Simulation summary

crystal; symmetry; functional; result
ilmenite ZnSnO3; -; DFT (r2SCAN); "number of electrons in occupied 3d states per Zn atom 10; centroid of the occupied Zn 3d PDOS (E_VBM = 0) -3.94 eV; number of electrons in occupied 5s states per Sn atom 0.7; centroid of the occupied Sn 5s PDOS (E_VBM = 0) -6.21 eV; number of electrons in occupied 5p states per Sn atom 0.9; centroid of the occupied Sn 5p PDOS (E_VBM = 0) -3.68 eV"
WRh2Ir; Ama2; DFT (r2SCAN); "number of electrons in occupied 5d states per W atom 4.8; mean energy of the filled tungsten 5d states measured from the Fermi level -3.74 eV; number of electrons in occupied 4d states per Rh atom 8.2; mean energy of the filled rhodium 4d states measured from the Fermi level -3.55 eV; number of electrons in occupied 5d states per Ir atom 7.8; mean energy of the filled iridium 5d states measured from the Fermi level -4.03 eV"
orthorhombic Ba3Pt2Sn7 intermetallic; Cmmm; DFT (r2SCAN); "number of electrons in occupied 5p states per Sn atom 2.9; mean energy of the filled tin 5p states measured from the Fermi level -2.44 eV"
cubic Sr3Ru4Ge4 (strontium ruthenium germanide); I-43m; DFT (r2SCAN); "number of electrons in occupied 4d states per Ru atom 7.6; mean energy of the filled ruthenium 4d states measured from the Fermi level -2.21 eV; number of electrons in occupied 4s states per Ge atom 1.5; mean energy of the filled germanium 4s states measured from the Fermi level -8.93 eV; number of electrons in occupied 4p states per Ge atom 3.1; mean energy of the filled germanium 4p states measured from the Fermi level -2.91 eV"
orthorhombic SbNS2Cl6; Immm; r²SCAN+rVV10; "number of electrons in occupied 3p states per S atom 3.4; centroid of the occupied S 3p PDOS (E_VBM = 0) -3.10 eV; number of electrons in occupied 3p states per Cl atom 5.4; centroid of the occupied Cl 3p PDOS (E_VBM = 0) -1.56 eV"
trigonal AgCrPuO6 (silver chromium plutonium oxide); P-31c; r²SCAN+U; "number of electrons in occupied 5f states per Pu atom 4.7; mean energy of the filled plutonium 5f states measured from the Fermi level -2.84 eV; number of electrons in occupied 2p states per O atom 4.6; mean energy of the filled oxygen 2p states measured from the Fermi level -3.72 eV"
tetragonal Y5AlTe4 (yttrium aluminum telluride); I4/m; r²SCAN+rVV10; "number of electrons in occupied 5p states per Te atom 4.5; mean energy of the filled tellurium 5p states measured from the Fermi level -4.33 eV"
monoclinic KV(CO3)(PO4); P2_1; r²SCAN+U; "number of electrons in occupied 3p states per K atom 6.0; centroid of the occupied K 3p PDOS (E_VBM = 0) -11.64 eV; number of electrons in occupied 3d states per V atom 2.9; centroid of the occupied V 3d PDOS (E_VBM = 0) -3.12 eV; number of electrons in occupied 2p states per C atom 1.4; centroid of the occupied C 2p PDOS (E_VBM = 0) -5.94 eV"